Computed values

crystal, symmetry, method, remark, result
trigonal UAgCl4, "P3, no. 143", r2SCAN+rVV10, -, enthalpy of formation -1.78 eV/atom
trigonal NbTaN, "P31m, no. 157", GGA-PBEsol, "metallic, and in good metals electrons carry most of the heat", Debye velocity vD 3.90 km s⁻¹; longitudinal sound velocity along the fastest direction 6.71 km s⁻¹; slowest speed of sound in any crystal direction 3.22 km s⁻¹; polycrystalline acoustic impedance 77.1 MRayl; minimum lattice thermal conductivity at 300 K (Cahill model) 1.13 W/(m·K)
rhombohedral HfB2, "R-3m, no. 166", GGA-PBE, -, magnetic moment per atom 0.00 μ_B/atom
cubic HfBiBaKO6, "F-43m, no. 216", HSE, -, calculated smallest direct gap 3.02 eV